compound & symmetry & system & theory & remark & equilibrium vacancy-mechanism diffusion activation energy Q, measured from its lowest-energy site [eV] \\
\hline
Rh & Fm-3m & titanium impurity atoms dissolved & r2SCAN meta-GGA & this method missed its lab check on differences between solutes & 3.74 \\
Cu & Fm-3m & molybdenum impurity atoms dissolved & r2SCAN meta-GGA & this method missed its lab check on differences between solutes & 1.96 \\
Mo & Im-3m & titanium impurity atoms dissolved & optB86b-vdW on r2SCAN geometries & the same calculation in r2SCAN missed its lab check on differences between solutes & 4.23 \\
Ta & Im-3m & dissolved W & PBEsol on r2SCAN geometries & the same calculation in r2SCAN missed its lab check on differences between solutes & 4.69 \\
Zr & P6_3/mmc & silicon impurity atoms dissolved & RPBE on r2SCAN geometries & the same calculation in r2SCAN missed its lab check on differences between solutes & 3.06 \\
W & Im-3m & dissolved Cu & optB86b-vdW on r2SCAN geometries & the same calculation in r2SCAN missed its lab check on differences between solutes & 4.85 \\
Ru & P6_3/mmc & copper impurity atoms dissolved & RPBE on r2SCAN geometries & the same calculation in r2SCAN missed its lab check on differences between solutes & 4.37 \\
Nb & Im-3m & silicon impurity atoms dissolved & optB86b-vdW on r2SCAN geometries & the same calculation in r2SCAN missed its lab check on differences between solutes & 3.20 \\